| formula | space group | system | theory | result |
|---|---|---|---|---|
| YScZr | I4mm, no. 107 | - | DFT-PBEsol | density of states within about 0.2 eV of the Fermi level 1.501 states/eV per atom; mean Fermi velocity 2.373 10⁵ m/s; shear modulus (Hill average) 28.03 GPa; Young's modulus (Hill average) 72.42 GPa; elastic constant C11 107.7 GPa; elastic constant C12 17.50 GPa |
| ZrTi2O | Cmmm | - | DFT (LDA) | density of states within about 0.2 eV of the Fermi level 0.625 states/eV per atom; mean Fermi velocity 3.078 10⁵ m/s |
| SrAg2SnSi | I4mm, no. 107 | - | hybrid DFT (HSE06) | density of states within about 0.2 eV of the Fermi level 0.284 states/eV per atom |
| Ni3In2Ge | P6/mmm, no. 191 | biaxially strained by -2.4% in the (11-20) plane, cell otherwise fixed | optB86b-vdW | density of states within about 0.2 eV of the Fermi level 0.531 states/eV per atom |
| Hf2TiS2Se4 | P3m1, no. 156 | -4.5% (0001) biaxial strain | r2SCAN+rVV10 | density of states within about 0.2 eV of the Fermi level 0.157 states/eV per atom |
| MnCoS2 | P-4m2, no. 115 | - | r2SCAN+rVV10 | density of states within about 0.2 eV of the Fermi level 0.582 states/eV per atom; mean Fermi velocity 2.413 10⁵ m/s |
| Cu3Zn | P63/mmc, no. 194 | - | DFT (LDA) | density of states within about 0.2 eV of the Fermi level 0.258 states/eV per atom |
| Ru2AuAl3 | Cmmm, no. 65 | - | r2SCAN-L | density of states within about 0.2 eV of the Fermi level 0.217 states/eV per atom |
| CrCu2Pd | P4/mmm, no. 123 | - | hybrid DFT (HSE06) | density of states within about 0.2 eV of the Fermi level 0.275 states/eV per atom; spin polarisation near the Fermi level 35.99 %; shear modulus (Hill average) 48.40 GPa; Young's modulus (Hill average) 128.2 GPa; elastic constant C11 159.2 GPa; elastic constant C12 98.14 GPa |
| ReRh2 | Cmcm, no. 63 | - | r2SCAN+SOC | density of states within about 0.2 eV of the Fermi level 0.615 states/eV per atom |
| SrAg3Si2 | P6/mmm, no. 191 | - | DFT-PBEsol | density of states within about 0.2 eV of the Fermi level 0.469 states/eV per atom; Drude plasma energy (mean over directions) 5.396 eV; Drude plasma energy (in the basal plane) 5.072 eV; Drude plasma energy (along c) 5.992 eV; resistivity times mean free path, ρλ (mean over directions) 12.09 10⁻¹⁶ Ω m²; resistivity times mean free path, ρλ (in the basal plane) 12.50 10⁻¹⁶ Ω m² |
| Zr3C2 | R-3m | - | LDA (VWN) | density of states within about 0.2 eV of the Fermi level 0.433 states/eV per atom |
| Sc3BC3 | P4/mmm, no. 123 | - | HISS | density of states within about 0.2 eV of the Fermi level 0.083 states/eV per atom |
| Ti2N | P-3m1, no. 164 | - | DFT (r2SCAN) | density of states within about 0.2 eV of the Fermi level 0.963 states/eV per atom; mean Fermi velocity 2.258 10⁵ m/s; Drude plasma energy (mean over directions) 3.963 eV; Drude plasma energy (in the basal plane) 3.788 eV; Drude plasma energy (along c) 4.293 eV; resistivity times mean free path, ρλ (mean over directions) 8.705 10⁻¹⁶ Ω m² |
| PdIn2SnBi | P3m1, no. 156 | - | SG4 | density of states within about 0.2 eV of the Fermi level 0.441 states/eV per atom |
| Hf2Nb2CN3 | P4/mmm, no. 123 | - | r2SCAN-L | density of states within about 0.2 eV of the Fermi level 0.435 states/eV per atom |
| Pt2CdB | P-3m1, no. 164 | - | HSE12s | density of states within about 0.2 eV of the Fermi level 0.217 states/eV per atom; mean Fermi velocity 7.237 10⁵ m/s |
| Cu2SnSb | R-3m, no. 166 | using the Au2SnSb cell parameters | hybrid DFT (HSE06) | density of states within about 0.2 eV of the Fermi level 0.425 states/eV per atom; mean Fermi velocity 9.954 10⁵ m/s |
| La2AuSb | P4/mmm | - | HISS+SOC | density of states within about 0.2 eV of the Fermi level 0.649 states/eV per atom; mean Fermi velocity 3.802 10⁵ m/s |
| AlGa3N2As2 | P3m1, no. 156 | at 4 GPa | PBEsol+D3 | density of states within about 0.2 eV of the Fermi level 0.085 states/eV per atom |
| PtTe5 | Cmmm | at 1.5 GPa | rVV10 | density of states within about 0.2 eV of the Fermi level 0.358 states/eV per atom |
| Zr2S | P-3m1, no. 164 | - | WC | density of states within about 0.2 eV of the Fermi level 0.445 states/eV per atom; mean Fermi velocity 3.458 10⁵ m/s |
| Zr2Si2TeSe | P4mm, no. 99 | -1% (110) biaxial strain | DFT (LDA) | density of states within about 0.2 eV of the Fermi level 0.142 states/eV per atom |
| delta-Pd2Al3 | P-3m1, no. 164 | at 4.5 GPa | TM | density of states within about 0.2 eV of the Fermi level 0.232 states/eV per atom |
| Nb2MoZn | P4/mmm, no. 123 | uniaxial [110] strain of -2.25%, laterally clamped | BEEF-vdW | density of states within about 0.2 eV of the Fermi level 0.505 states/eV per atom; energy relative to the unstrained cell 8.512 meV/atom; uniaxial stress, positive in tension -6.961 GPa |
| BaCuAs2 | R-3m, no. 166 | - | DFT-PBEsol | density of states within about 0.2 eV of the Fermi level 0.574 states/eV per atom; Drude plasma energy (mean over directions) 4.922 eV; Drude plasma energy (in the basal plane) 5.531 eV; Drude plasma energy (along c) 3.393 eV; resistivity times mean free path, ρλ (mean over directions) 13.11 10⁻¹⁶ Ω m²; resistivity times mean free path, ρλ (in the basal plane) 10.79 10⁻¹⁶ Ω m² |
| InGaBi2 | I-42d | - | vdW-DF-cx | density of states within about 0.2 eV of the Fermi level 0.093 states/eV per atom |
| ordered Ba0.5Ca0.5 | Fd-3m, no. 227 | using the BaSr cell parameters | hybrid DFT (HSE06) | density of states within about 0.2 eV of the Fermi level 1.363 states/eV per atom |
| ScZrCoZn | P4mm, no. 99 | under +3% shear between [001] and [100] | PBEsol+SOC | density of states within about 0.2 eV of the Fermi level 0.816 states/eV per atom; largest spin moment on one atom 0.795 μB; largest orbital moment on one atom, in size 0.040 μB |
| 1T-TaS2 | P-3m1 | +3.6% uniaxial strain along [11-20], other dimensions held | DFT (r2SCAN) | density of states within about 0.2 eV of the Fermi level 0.548 states/eV per atom; mean Fermi velocity 5.076 10⁵ m/s |
| Sr2PdZnN | P4/mmm, no. 123 | - | hybrid DFT (HSE06) | density of states within about 0.2 eV of the Fermi level 0.336 states/eV per atom; shear modulus (Hill average) 31.76 GPa; Young's modulus (Hill average) 79.74 GPa; elastic constant C11 96.86 GPa; elastic constant C12 27.65 GPa; elastic constant C13 31.74 GPa |
| delta-AuSn | P63/mmc, no. 194 | +1% uniaxial deformation along [11-20] | DFT-PBEsol | density of states within about 0.2 eV of the Fermi level 0.323 states/eV per atom; mean Fermi velocity 11.35 10⁵ m/s; Drude plasma energy (mean over directions) 7.356 eV; resistivity times mean free path, ρλ (mean over directions) 10.91 10⁻¹⁶ Ω m² |